DFT results

Cr2P4O13 (P21/c), at 300 K | r2SCAN+U | median free path (heat carriers) 25 nm | median speed (heat carriers) 3.6 km/s | median lifetime (heat carriers) 7.4 ps
Bi2NdO4Cl (#123), T/K = 300 | DFT (r2SCAN) | median free path (heat carriers) 24 nm | median speed (heat carriers) 2.2 km/s | median lifetime (heat carriers) 12 ps